Computed values

Task: estimate the RPA@r²SCAN result for CuAgN2C2O2 (C2/m, no. 12) (remark: doubtful: the cell and its end members may not have kept one structure).
Answer: energy of mixing from AgNCO and CuNCO in the Cmcm structure -3.018 meV/atom